F6HgNa3 in R3, (01-15) surface by r²SCAN+rVV10 (remark: perhaps lowered by a distortion) -> surface energy 0.43 J/m²
RuTa2 in I4/mmm, (110) surface by GGA-PBEsol -> work function 4.57 eV
Al2Na2O12P2S in Cc by HSE06 hybrid DFT -> theoretical least direct gap 7.30 eV
HfMnO6Sr2 in I4/m by r2SCAN meta-GGA -> largest atomic moment 2.47 μB, magnetisation 0.00 T, lead of parallel spins over the best other order -18 meV per magnetic atom
O6VY3 in R-3, (21-31) surface by r2SCAN meta-GGA (remark: may be polar) -> surface energy 1.29 J/m²
SiTeTh in I4/mmm by r²SCAN+rVV10 -> shear modulus 47 GPa, Young's modulus 119 GPa
Ti2SnO6 in P42/mnm by r²SCANh -> magnetic moment 0.00 μB per atom
SiS in Pnma, (210) surface by r²SCAN+rVV10 -> surface energy 0.18 J/m²